- La2Ni3PtGe4 (space group C222), substitutional As on the Ge site (site 1 of 3), 1 in 12: PBEsol substitution energy -0.3 eV
- HfGaAl2 (space group I4/mmm), substitutional Cd on the Al site, 1 in 18: PET-OMAD-S (machine-learned potential) substitution energy 0.7 eV
- CaPd2NiGa4 (space group R-3m), Pt substituting for Pd, 1 in 8: r2SCAN substitution energy -0.3 eV
- Nb2InC MAX phase (space group P6_3/mmc), substitutional Al on the In site, 1 in 8: PBEsol substitution energy -0.1 eV
- TaW2MoS8 (space group Cm), substitutional Se on the S site (site 1 of 8), 1 in 32: HSE06+D3(BJ) (remark: doubtful: it includes the strain energy of another functional's geometry) substitution energy 0.5 eV
- Zr6IrSn2 (space group P-62m), substitutional In on the Sn site, 1 in 6: LDA (remark: doubtful: it includes the strain energy of another functional's geometry) substitution energy 0.8 eV
- BaMgPdZn (space group R3m), In substituting for Mg, 1 in 8: MS1 (remark: doubtful: it includes the strain energy of another functional's geometry) substitution energy -0.3 eV
- IrGa4Al (space group I4/mcm), substitutional Li on the Ga site, 1 in 16: r2SCAN (remark: doubtful) substitution energy -0.1 eV
- RuIr3Si2 (space group Pmc2_1), substitutional Au on the Ir site (next to 6 Ir, 2 Ru and 5 Si), 1 in 12: PET-OMat-S (machine-learned potential) substitution energy 1.3 eV
- TiWPt2Si4 (space group P4/mmm), Ta substituting for Ti, 1 in 4: r2SCAN+D3(BJ) substitution energy 0.8 eV
- Ba4NiSbO8 (space group P2/m), Lu substituting for Ba (site 2 of 2), 1 in 8: vdW-DF-cx (remark: doubtful: it includes the strain energy of another functional's geometry) substitution energy -0.6 eV
- Ba2In2O5 (space group Ima2), Ga substituting for In (6-fold site), 1 in 8: HSE06 (remark: doubtful: the cell isn't fully relaxed) substitution energy -0.3 eV
- Ni3AuO (space group Pm-3m), Fe substituting for Au, 1 in 7: r2SCAN+rVV10 substitution energy 0.3 eV
- Y4Sb3Bi (space group Pm-3m), Te substituting for Bi, 1 in 4: PBEsol (remark: doubtful) substitution energy -1.3 eV
- 1T-HfTe2, substitutional Ta on the Hf site, 1 in 9: rVV10 substitution energy 1.8 eV
- HfNiSi2 (space group P4/nmm), Au substituting for Ni, 1 in 8: SevenNet-0 (machine-learned potential) substitution energy 1.5 eV
- Rb2PdI2Br4 (space group I4/mmm), substitutional Cl on the Br site, 1 in 16: HSE06 (remark: doubtful: it includes the strain energy of another functional's geometry) substitution energy -0.2 eV
- Y5BSe4 (space group I4/m), substitutional In on the Y site (next to 2 B and 4 Se), 1 in 15: r2SCAN-L (remark: doubtful: it includes the strain energy of another functional's geometry) substitution energy 3.5 eV
- Zr5Te4 (space group I4/m), substitutional Bi on the Zr site (12-fold site), 1 in 15: HSE06 (remark: doubtful: it includes the strain energy of another functional's geometry) substitution energy 1.1 eV
- Cd2HgZn3S6 (space group P3m1), substitutional Sb on the S site (next to 1 Hg and 3 Zn), 1 in 18: PBEsol substitution energy 2.4 eV
- Sr2MgAg (space group Fm-3m), La substituting for Sr, 1 in 16: HSE06 (remark: doubtful: it includes the strain energy of another functional's geometry) substitution energy -0.2 eV
- SrZn2P2 (space group I4/mmm), substitutional Ag on the Zn site, 1 in 10: MACE-MPA-0+D3(BJ) (machine-learned potential) substitution energy 0.4 eV
- BaMgAu (space group P-6m2), substitutional K on the Ba site, 1 in 8: HSE06 (remark: doubtful: it includes the strain energy of another functional's geometry) substitution energy 0.8 eV
- rock salt ZnO (space group Fm-3m), substitutional Se on the O site, 1 in 27: r2SCAN substitution energy 4.4 eV
- TiPt3Te8 (space group P-3m1), Sb substituting for Pt (site 1 of 2), 1 in 12: optB88-vdW (remark: doubtful: it includes the strain energy of another functional's geometry) substitution energy 1.1 eV
- Mg2CdZn3S6 (space group Cm), substitutional Br on the S site (next to 2 Cd and 2 Zn), 1 in 12: LDA (remark: doubtful: it includes the strain energy of another functional's geometry) substitution energy 1.6 eV
- MgZn6S7 (space group R3m), substitutional As on the S site (site 7 of 7), 1 in 21: HSE06 (remark: doubtful: it includes the strain energy of another functional's geometry) substitution energy 3.4 eV
- Au7Al5 (space group C2/m), substitutional Hg on the Al site (12-fold site), 1 in 15: HSE06 substitution energy 1.2 eV
- rutile VO2 (space group P4_2/mnm), substitutional Lu on the vanadium site, 1 in 8: LAK (remark: doubtful: it includes the strain energy of another functional's geometry) substitution energy -1.7 eV
- Ni8AgCu4Sn3 (space group Pmmm), Co substituting for Ni (next to 2 Ag, 4 Cu, 4 Ni and 2 Sn), 1 in 16: PBEsol substitution energy 0.5 eV
- Ba2AgAu4Sb3 (space group C222), Pt substituting for Au (site 3 of 3), 1 in 12: r2SCAN+SOC (remark: doubtful: it includes the strain energy of another functional's geometry) substitution energy -0.4 eV
- gamma′-TaCo3, substitutional Cr on the Co site, 1 in 24: PBEsol substitution energy 1.0 eV